Simulation summary

When the gas-phase reaction Al(CH3)Br2 → Al(CH3)Br + Br is calculated with optB88-vdW//PBE0-D3(BJ) (remark: not checked against measurements), the ΔHr(T = 298 K) is 403.1 kJ mol⁻¹.
When TiP-type ZrAs (P63/mmc) (r2SCAN structure) is calculated with r²SCAN with spin–orbit coupling + Boltzmann transport with a constant mean free path (remark: not checked against measurements), the transverse Lorentz-force magnetoresistance Δρ/ρ (mean over three axes, B × MFP = 100 T nm) is 3.9 %, the transverse Lorentz-force magnetoresistance Δρ/ρ (mean over three axes, B × MFP = 1000 T nm) is 100 %, the orbital magnetoresistance with field parallel to current (average of three axes, B times mean free path = 100 T nm) is 1.9 % and the orbital magnetoresistance with field parallel to current (average of three axes, B times mean free path = 1000 T nm) is 29 %.
We ran DFT-PBEsol on rock-salt MgO with 2 Be for Mg in 16 formula units (one quasi-random cell, (111) film clamped to the lattice of NbN, space group P1) (remark: not checked against measurements) and found that its calculated VBM–CBM gap is 3.68 eV.
When an O atom (bonded to 2 In and 1 Zn; to 2 In and 2 Zn without the defect; 1.64 Å from the defect) at interstitial H (charge -1; as a hydroxyl; nearest metals In at 2.5 Å, In at 2.6 Å, Zn at 2.6 Å, Zn at 2.8 Å and In at 2.9 Å) in amorphous mixed oxide of indium, gallium and zinc in the atomic proportions 1:1:2 is calculated with LAK on r²SCAN geometries (remark: such values missed their lab check; a learned potential made the glass; metals trap two of the electrons, and in HSE06 such forms are almost never as stable as charge +1), the ¹⁷O quadrupole coupling constant (C_Q) is -3.16 MHz.
When the elementary step AlHBr2* + * → AlBr2* + H* on W(110) is calculated with harmonic transition-state theory on RPBE//rev-vdW-DF2, the log₁₀ of the forward rate constant kf (s⁻¹) at 200 °C is 11.5, the log₁₀ of the forward rate constant kf (s⁻¹) at 300 °C is 11.9, the log₁₀ of the forward rate constant kf (s⁻¹) at 400 °C is 12.1 and the common logarithm of the reaction probability per molecule striking the surface from the gas at 300 °C is 0.0.
When La on Hf's site in monoclinic HfO2 (P21/c) (net spin 3 μB at charge +2 and 2 μB at charge +1) is calculated with DD-r²SCAN (remark: the same atoms are lower as another defect; the host itself traps this carrier about as well), the (+1/+2) charge transition level above the VBM is 0.72 eV and the (+1/+2) charge transition level below the CBM is 5.86 eV.
We ran HSE06-D3(BJ)//r²SCAN+rVV10 on dicarbonyl(methylcyclopentadienyl)(nitrosyl)molybdenum adsorbed on a full inhibitor layer of acetic acid (bound by AcOH + OH* → C2H3O2* + H2O; 5.4 per nm²) on amorphous Al2O3 surface with an OH density of 7.2 nm⁻² (1.11 nm² cell) (remark: not checked against measurements; one patch of a glass that a learned potential made; the reference layer relaxed to a lower form; the slab has a lower form) and found that its ΔE_ads for the molecularly adsorbed state (negative = stable) is -0.65 eV.
When the reaction H2Se(g) → SeH* + H* (dissociative adsorption) at the two atoms of one dimer (bare Si and bare Si) on otherwise Cl-terminated Si(001)-(2×1) (2.36 nm² cell) is calculated with HSE06-D3(BJ)//r²SCAN+rVV10 with a CCSD(T) cluster correction (remark: r2SCAN+rVV10 missed its lab check on barriers), the barrier height referenced to the adsorbed state is 0.27 eV, the transition state energy with respect to the isolated reactants is -0.92 eV and the reverse activation energy is 2.00 eV.